DFT results

In$_4$GaP$_2$Sb$_3$ (space group R3m), biaxial ε$_∥$ = +2.4%, (0001) plane
functional: r2SCAN
energy difference ΔE with respect to the unstrained lattice: 11.41 meV per atom
⟨σ$_∥$⟩ (tension positive): 2.442 GPa

LuMo$_5$ (space group P4/mmm), cell parameters taken from LaMo$_5$
functional: PBEsol
calculated band-gap energy: 0.00 eV

Cd$_3$ZnS$_3$Te (space group P3m1)
functional: PET-OMat-S (machine-learned potential)
G$_H$: 15.81 GPa
aggregate Young's modulus Y (VRH): 42.74 GPa
C11: 65.19 GPa
C12: 36.67 GPa
C13: 35.49 GPa
C33: 90.75 GPa

Fe3Ni3Ga2 (space group Fmmm)
functional: PBEsol+SOC
electronic density of states near the Fermi level (within about 0.4 eV): 0.959 states/eV per atom
largest single-site spin moment (m$_{max}$): 2.578 Bohr magnetons
largest magnitude of the atomic orbital moment μ$_L$: 0.080 Bohr magnetons

SrTi$_2$C$_2$ (space group I4/mmm), cell parameters taken from SrMn$_2$C$_2$
functional: optB88-vdW
remark: doubtful: it relaxed to a cell whose proportions differ from the given one's by over 8%
electronic density of states near the Fermi level (within about 0.2 eV): 0.473 states/eV per atom

SrAuPtSi$_2$ (space group I-4m2), cell parameters taken from SrAuCuSi$_2$
functional: PBEsol
electronic density of states near the Fermi level (within about 0.2 eV): 0.480 states/eV per atom
isotropically averaged Drude plasma energy: 5.159 eV
in-plane Drude plasma frequency: 5.174 eV
free-carrier plasma energy in the c direction: 5.129 eV
direction-averaged ρλ: 13.13 10⁻¹⁶ Ω m²
ρλ perpendicular to the c-axis: 13.02 10⁻¹⁶ Ω m²

Ga$_3$AlPAs$_3$ (space group Pmm2), biaxial ε$_∥$ = +3%, (001) plane
functional: r2SCAN
remark: without LO-TO splitting
highest phonon wavenumber at q = 0 (without LO–TO splitting): 398 1/cm

Ba$_2$NI (space group R-3m)
functional: r2SCAN
remark: without LO-TO splitting
highest phonon wavenumber at q = 0 (without LO–TO splitting): 333 1/cm

Hf$_3$Cu$_2$Zn (space group P4/mmm)
functional: PBEsol
electronic density of states near the Fermi level (within about 0.2 eV): 1.105 states/eV per atom
spin polarization P close to the Fermi level: -3.68 %
largest single-site spin moment (m$_{max}$): 0.268 Bohr magnetons

MnAu$_2$ (space group Immm)
functional: TPSS
net spin moment: 1.36 μ_B/atom
expt.: MnAu2 (tetragonal, I4/mmm): saturation moment per atom = 1.13 μB (in a saturating field, field-induced ferromagnetic state, fields up to 300 kOe, pulsed-field magnetization)

Hf$_2$BSe (space group P6$_3$/mmc)
functional: HSE12s+SOC
electronic density of states near the Fermi level (within about 0.2 eV): 0.334 states/eV per atom

BaAu$_2$SiTe$_3$Se (space group P1), +0.8% axial strain in the [100] direction
functional: PBEsol
energy difference ΔE with respect to the unstrained lattice: 0.148 meV per atom
axial stress under uniaxial loading (tensile positive): 0.203 GPa

C11b Cr2Al (space group I4/mmm)
functional: PBEsol+DMFT
largest lasting magnetic moment of any d shell in the paramagnetic regime: 0.275 Bohr magnetons
maximum short-time (τ = 0) d-shell moment: 1.950 Bohr magnetons
mass enhancement m*/m: 1.336

powellite (calcium molybdate), +1% axial strain in the [001] direction
functional: LDA
energy difference ΔE with respect to the unstrained lattice: 0.435 meV per atom
axial stress under uniaxial loading (tensile positive): 1.131 GPa

ScYN2 (space group Cmmm)
functional: r2SCAN
m$_e$*: 0.22 m₀

Ta$_3$Cr$_5$ (space group P4/mmm)
functional: r2SCAN
volume per atom: 13.9 Å^3/atom

Mg$_2$PtAg (space group Fm-3m)
functional: SCAN+rVV10
volume per atom: 15.9 Å^3/atom

Sr3CuAg2As3 (space group R32), -3% biaxial strain in the (10-10) plane
functional: PBEsol
lowest optical phonon frequency at Γ (imaginary shown as negative): 69.15 1/cm

Mn$_7$Pd (space group Im-3m)
functional: r2SCAN+SOC
electronic density of states near the Fermi level (within about 0.2 eV): 0.596 states/eV per atom
largest single-site spin moment (m$_{max}$): 3.920 Bohr magnetons
largest magnitude of the atomic orbital moment μ$_L$: 0.034 Bohr magnetons

Ag$_4$S$_3$O$_3$ (space group P1)
functional: M11
calculated min. direct gap: 5.319 eV

Ni$_5$Al$_3$ (space group Cmmm), biaxial ε$_∥$ = +1%, (100) plane
functional: r2SCAN
remark: without LO-TO splitting
highest phonon wavenumber at q = 0 (without LO–TO splitting): 406 1/cm

KNaTa$_2$O$_6$ (space group Fm-3m)
functional: PBEsol
calculated min. direct gap: 2.154 eV

MgYCu$_4$ (space group F-43m)
functional: rVV10
volume per atom: 16.0 Å^3/atom

MgLaPd$_2$ (space group R-3m)
functional: r2SCAN
volume per atom: 21.8 Å^3/atom